DFT results

compound; symmetry; system; method; remark; result
Hf4CuSi4; C2/m; r2SCAN structure, axes b < c < a; r²SCAN + spin-orbit coupling + Boltzmann transport with a constant mean free path; the same calculation in r2SCAN missed its lab check; "apparent Hall density at T = 295 K based on the magnitude of the average RH 0.940 ×10²² cm⁻³; Hall mobility per nm of mean free path at 295 K 3.06 cm² V⁻¹ s⁻¹"
CrB-type niobium monoboride; -; r2SCAN-relaxed structure, c < a < b; r²SCAN + spin-orbit coupling + Boltzmann transport with a constant mean free path; the same calculation in r2SCAN missed its lab check; "apparent Hall density at T = 295 K based on the magnitude of the average RH 1.06 ×10²² cm⁻³; Hall mobility per nm of mean free path at 295 K 4.04 cm² V⁻¹ s⁻¹"
rhombohedral Sn2Au7Rb4; R-3m; structure optimized with r2SCAN; r²SCAN + spin-orbit coupling + Boltzmann transport with a constant mean free path; the same calculation in r2SCAN missed its lab check; "apparent Hall density at T = 295 K based on the magnitude of the average RH 0.456 ×10²² cm⁻³; Hall mobility per nm of mean free path at 295 K 2.86 cm² V⁻¹ s⁻¹"
tetragonal PdZr2Sb3; P-4m2; structure optimized with r2SCAN; HSE06 + Boltzmann transport with a constant mean free path; "the same calculation in r2SCAN missed its lab check; so anisotropic that a polycrystal's value can lie far from the mean"; "apparent Hall density at T = 295 K based on the magnitude of the average RH 1.27 ×10²² cm⁻³; Hall mobility per nm of mean free path at 295 K 2.41 cm² V⁻¹ s⁻¹"
orthorhombic Ga9Pt2Y3; Immm; r2SCAN-relaxed structure, a < b < c; r²SCAN + spin-orbit coupling + Boltzmann transport with a constant mean free path; "the same calculation in r2SCAN missed its lab check; so anisotropic that a polycrystal's value can lie far from the mean"; "apparent Hall density at T = 295 K based on the magnitude of the average RH 3.62 ×10²² cm⁻³; Hall mobility per nm of mean free path at 295 K 0.823 cm² V⁻¹ s⁻¹"
orthorhombic PdNiTe; Pnma; structure optimized with r2SCAN, axes chosen so that a > c > b; LAK + Boltzmann transport with a constant mean free path; the same calculation in r2SCAN missed its lab check; "apparent Hall density at T = 295 K based on the magnitude of the average RH 2.31 ×10²² cm⁻³; Hall mobility per nm of mean free path at 295 K 1.62 cm² V⁻¹ s⁻¹"
tetragonal Cu4RbSe3; P4/mmm; structure optimized with r2SCAN; LAK + Boltzmann transport with a constant mean free path; "the same calculation in r2SCAN missed its lab check; so anisotropic that a polycrystal's value can lie far from the mean"; "apparent Hall density at T = 295 K based on the magnitude of the average RH 0.544 ×10²² cm⁻³; Hall mobility per nm of mean free path at 295 K 3.44 cm² V⁻¹ s⁻¹"
C14 Os2Hf; -; structure optimized with r2SCAN; r²SCAN + spin-orbit coupling + Boltzmann transport with a constant mean free path; the same calculation in r2SCAN missed its lab check; "apparent Hall density at T = 295 K based on the magnitude of the average RH 2.12 ×10²² cm⁻³; Hall mobility per nm of mean free path at 295 K 1.45 cm² V⁻¹ s⁻¹"
orthorhombic In11Sr3; Immm; r2SCAN-relaxed structure, a < b < c; LAK + Boltzmann transport with a constant mean free path; the same calculation in r2SCAN missed its lab check; "apparent Hall density at T = 295 K based on the magnitude of the average RH 6.10 ×10²² cm⁻³; Hall mobility per nm of mean free path at 295 K 0.496 cm² V⁻¹ s⁻¹"
orthorhombic BiAg2O3; Pnna; r2SCAN-relaxed structure, a < b < c; HSE06 + Boltzmann transport with a constant mean free path; "the same calculation in r2SCAN missed its lab check; its Fermi surface is small, so slight doping could change this greatly; so anisotropic that a polycrystal's value can lie far from the mean"; "apparent Hall density at T = 295 K based on the magnitude of the average RH 0.0317 ×10²² cm⁻³; Hall mobility per nm of mean free path at 295 K 8.46 cm² V⁻¹ s⁻¹"
tetragonal Ni2CaAs2; I4/mmm; structure optimized with r2SCAN; r²SCAN + Boltzmann transport with a constant mean free path; this method missed its lab check; "apparent Hall density at T = 295 K based on the magnitude of the average RH 6.24 ×10²² cm⁻³; Hall mobility per nm of mean free path at 295 K 0.815 cm² V⁻¹ s⁻¹"
tetragonal In2Sr4N; I41/amd; structure optimized with r2SCAN; HSE06 + Boltzmann transport with a constant mean free path; "the same calculation in r2SCAN missed its lab check; so anisotropic that a polycrystal's value can lie far from the mean"; "apparent Hall density at T = 295 K based on the magnitude of the average RH 0.357 ×10²² cm⁻³; Hall mobility per nm of mean free path at 295 K 4.16 cm² V⁻¹ s⁻¹"
tetragonal Cu6TlS4; I4/mmm; structure optimized with r2SCAN; PBEsol + Boltzmann transport with a constant mean free path; "the same calculation in r2SCAN missed its lab check; so anisotropic that a polycrystal's value can lie far from the mean"; "apparent Hall density at T = 295 K based on the magnitude of the average RH 0.871 ×10²² cm⁻³; Hall mobility per nm of mean free path at 295 K 2.01 cm² V⁻¹ s⁻¹"
CaCu2Ge2; I4/mmm; r2SCAN structure; r²SCAN + Boltzmann transport with a constant mean free path; this method missed its lab check; "apparent Hall density at T = 295 K based on the magnitude of the average RH 6.25 ×10²² cm⁻³; Hall mobility per nm of mean free path at 295 K 0.799 cm² V⁻¹ s⁻¹"
tetragonal Ga3Re; P42/mnm; structure optimized with r2SCAN; r²SCAN + spin-orbit coupling + Boltzmann transport with a constant mean free path; the same calculation in r2SCAN missed its lab check; "apparent Hall density at T = 295 K based on the magnitude of the average RH 1.25 ×10²² cm⁻³; Hall mobility per nm of mean free path at 295 K 1.23 cm² V⁻¹ s⁻¹"
zvyagintsevite (PbPd3); -; structure optimized with r2SCAN; r²SCAN + Boltzmann transport with a constant mean free path; this method missed its lab check; "apparent Hall density at T = 295 K based on the magnitude of the average RH 0.102 ×10²² cm⁻³; Hall mobility per nm of mean free path at 295 K 9.84 cm² V⁻¹ s⁻¹"
HfIrSn; P-62m; r2SCAN structure; PBEsol + Boltzmann transport with a constant mean free path; "the same calculation in r2SCAN missed its lab check; so anisotropic that a polycrystal's value can lie far from the mean; numerically unsure, as it hardly conducts in one direction"; apparent Hall density at T = 295 K based on the magnitude of the average RH 0.193 ×10²² cm⁻³
cubic perovskite NbBaO3; -; structure optimized with r2SCAN; r²SCAN + spin-orbit coupling + Boltzmann transport with a constant mean free path; the same calculation in r2SCAN missed its lab check; "apparent Hall density at T = 295 K based on the magnitude of the average RH 1.93 ×10²² cm⁻³; Hall mobility per nm of mean free path at 295 K 2.10 cm² V⁻¹ s⁻¹"
hexagonal WAl5; P6322; structure optimized with r2SCAN; LAK + Boltzmann transport with a constant mean free path; the same calculation in r2SCAN missed its lab check; "apparent Hall density at T = 295 K based on the magnitude of the average RH 1.63 ×10²² cm⁻³; Hall mobility per nm of mean free path at 295 K 1.58 cm² V⁻¹ s⁻¹"
ThCr2Si2-type SrPd2Sb2; I4/mmm; r2SCAN structure; HSE06 + Boltzmann transport with a constant mean free path; the same calculation in r2SCAN missed its lab check; "apparent Hall density at T = 295 K based on the magnitude of the average RH 15.6 ×10²² cm⁻³; Hall mobility per nm of mean free path at 295 K 0.259 cm² V⁻¹ s⁻¹"
orthorhombic Pd3NaSi2; Imm2; r2SCAN-relaxed structure, c < a < b; r²SCAN + spin-orbit coupling + Boltzmann transport with a constant mean free path; the same calculation in r2SCAN missed its lab check; "apparent Hall density at T = 295 K based on the magnitude of the average RH 1.10 ×10²² cm⁻³; Hall mobility per nm of mean free path at 295 K 1.97 cm² V⁻¹ s⁻¹"
tetragonal Rh2KAs2; I4/mmm; structure optimized with r2SCAN; HSE06 + Boltzmann transport with a constant mean free path; "the same calculation in r2SCAN missed its lab check; so anisotropic that a polycrystal's value can lie far from the mean"; "apparent Hall density at T = 295 K based on the magnitude of the average RH 0.792 ×10²² cm⁻³; Hall mobility per nm of mean free path at 295 K 2.98 cm² V⁻¹ s⁻¹"
Cu3Ti-type SnCu3; -; after r2SCAN structural relaxation, unit cell with a < c < b; HSE06 + Boltzmann transport with a constant mean free path; the same calculation in r2SCAN missed its lab check; "apparent Hall density at T = 295 K based on the magnitude of the average RH 5.03 ×10²² cm⁻³; Hall mobility per nm of mean free path at 295 K 1.25 cm² V⁻¹ s⁻¹"
YOsB4; Pbam; r2SCAN structure, axes c < a < b; r²SCAN + Boltzmann transport with a constant mean free path; this method missed its lab check; "apparent Hall density at T = 295 K based on the magnitude of the average RH 0.723 ×10²² cm⁻³; Hall mobility per nm of mean free path at 295 K 2.90 cm² V⁻¹ s⁻¹"